formula	functional	remark	result
Σ37 (743)[-111] symmetric tilt grain boundary in CsCl-type RhAl	r2SCAN	may depend on the cell's size	shortest Al-Al distance 2.62 Å; shortest Al-Rh distance 2.42 Å; shortest Rh-Rh distance 2.67 Å
Σ9 (110) twist grain boundary in fcc Al	r2SCAN	-	shortest Al-Al distance 2.57 Å
Σ15 (5-12)[11-2] symmetric tilt grain boundary in CsCl-type RuAl	r2SCAN	-	shortest Al-Al distance 2.51 Å; shortest Al-Ru distance 2.41 Å; shortest Ru-Ru distance 2.30 Å
Σ3 (55-1)/(117)[1-10] ATGB in CsCl-type NiAl	r2SCAN	a lower structure may exist	shortest Al-Al distance 2.59 Å; shortest Al-Ni distance 2.33 Å; shortest Ni-Ni distance 2.40 Å
Σ33 (441)[1-10] symmetric tilt grain boundary in CsCl-type IrAl	r2SCAN	-	shortest Al-Al distance 2.50 Å; shortest Al-Ir distance 2.37 Å; shortest Ir-Ir distance 2.71 Å